Simulation summary

Compound  Space group  Case  Method  E_strained − E_unstrained [meV/atom]
NaSbF6  #225  +3% uniaxial strain along [111]  r2SCAN  0.497